crystal & symmetry & system & method & remark & three-axis-averaged transverse orbital Δρ/ρ(0) at Bℓ = 100 T nm (ℓ the mean free path) [%] & three-axis-averaged transverse orbital Δρ/ρ(0) at Bℓ = 1000 T nm (ℓ the mean free path) [%] & ordinary (orbital) longitudinal magnetoresistance averaged over three axes at a field–mean-free-path product of 100 T nm [%] & ordinary (orbital) longitudinal magnetoresistance averaged over three axes at a field–mean-free-path product of 1000 T nm [%] \\
\hline
La$_3$Cd$_2$As$_6$ & C2/m, #12 & r2SCAN structure, axes b < c < a & PBEsol + Boltzmann transport with a constant mean free path & not checked against measurements & 4.2 & 120 & 3.7 & 84 \\
Ta$_2$NiSe$_7$ & C2/m, #12 & r2SCAN structure, axes b < a < c & LAK + Boltzmann transport with a constant mean free path & not checked against measurements; without dispersion, so weakly bound layers or chains may lie too far apart; its Fermi surface is small, so slight doping could change this greatly & 3.4 & 94 & 1.6 & 22 \\